Computed values

When a sheet of SnGeS2Se2 (P2/m) (2 layers) is calculated with HSE03, the IP is 6.15 eV.
We ran r2SCAN meta-GGA on CuSe2Zn(11-20) surface (R3m) (3.9-Å-thick slab) and found that its work function is 5.96 eV.
We ran PW91 on Ga_Al (next to 6 Al, 6 Ni and 1 Pt) in Al4Ni3Pt (R3) (6.25% Ga-doped) (remark: doubtful) and found that its DOS near EF (about ±0.4 eV) is 0.260 states/eV per atom.
When a 2D slab of ordered NiCl1.5Br0.5 (C2/m) (2L) is calculated with rev-vdW-DF2, the highest spin magnetic moment among all atomic sites is 1.425 μB.
We ran PET-OMAD-S (machine-learned potential) on C substituting for N in WMoN2 (P63/mmc) (1 in 16) and found that its substitution energy E_sub is 0.43 eV.
We ran DFT-LDA on a 2D slab of titanium trisulfide (TiS3) (P21/m) (2L) and found that its IP is 5.57 eV.
We ran DFT (PBE) on CoNi2Si6(1 0 0) surface (Immm) (7.6-Å-thick slab) and found that its work function is 4.89 eV.
We ran r2SCAN+rVV10 on neutral V_In in BInP2 (R3m) (28-atom supercell, elemental reference states) and found that its ΔEf is 0.58 eV.
When neutral V_O (4-fold site) in Al3O6Y (R3) (supercell of 40 atoms) is calculated with DFT-LDA, the calculated width of the largest electronic gap close to EF is 2.821 eV and the calculated energy gap between occupied and unoccupied states is 2.248 eV.
We ran rigid-ion Morse (force field) on the (11-20) surface of Al2O3 (R3m) (7.6 Å film) and found that its surface energy per unit area is 2.50 J/m^2. When Al2O3 (phase not stated) is measured, the mean surface energy is 0.905 J/m² (polycrystal).
We ran DFT (PBE) on a slab cut parallel to the (11-20) plane of ordered Cd0.5Hg0.5Te (t_film ≈ 7 Å, surface ∥ parent {110}_cubic) and found that its IP is 5.10 eV.
We ran PBE+D3(BJ) on CuSnO2 (P4mm) and found that its volume is 15.1 Å³ per atom.
We ran DFT (PBE) on Al2GaIn3O12Zn3 (Cm) and found that its formation enthalpy is -1.90 eV atom⁻¹.
We ran DFT (PBEsol) on Mo2Ta(0 0 1) surface (Cmcm) (11.2-Å-thick slab) and found that its avg. NN distance rNN is 2.685 Å, its z_max − z_min of the slab's atomic positions is 8.909 Å and its shortest interatomic distance is 2.654 Å.
When the (001) surface of MgSiO3 (C2/m) (11.1 Å film) is calculated with DFT (PBE), the surface energy per unit area is 1.44 J/m^2.
We ran PBE+D3(BJ) on a sheet of Sn4Se5S3 (Cm) (2 layers) and found that its cleavage energy is 0.37 J/m^2.